DFT results

- TlCuTiTe3 (P21/m): r²SCAN+rVV10 K/μ 2.09, vl 2.88 km s⁻¹, transverse sound velocity 1.56 km s⁻¹, average sound velocity 1.74 km s⁻¹, T_Debye 172 K, theoretical minimum κL 0.37 W m⁻¹ K⁻¹
- TiTa2NbC4 (P2/m): DFT (r2SCAN) ε2 at 0.5 eV excluding the intraband (Drude) term 29, ε2 at 0.75 eV excluding the intraband (Drude) term 14, ε2 at 1 eV excluding the intraband (Drude) term 9.3, ε2 at 1.25 eV excluding the intraband (Drude) term 8.4, ε2 at 1.5 eV excluding the intraband (Drude) term 8.4, ε2 at 2 eV excluding the intraband (Drude) term 8.1
- CuSrSeF (P4/nmm, tetragonal): DFT (r2SCAN) strontium electric field gradient (Vzz) 1.05 ×10²¹ V/m², Sr quadrupolar asymmetry parameter ηQ 0.00, absolute value of eQV_zz/h at the strontium nucleus 7.75 MHz, highest pure quadrupole resonance frequency of strontium 1.29 MHz, copper electric field gradient (Vzz) 0.039 ×10²¹ V/m², Cu quadrupolar asymmetry parameter ηQ 0.00
- barium gold tin germanide (Ba2Au3Sn4Ge) (P-4m2, tetragonal): DFT (r2SCAN) reflectance at a wavelength of 450 nm 54 %, reflectance at a wavelength of 550 nm 55 %, reflectance at a wavelength of 633 nm 55 %, reflectance at a wavelength of 650 nm 56 %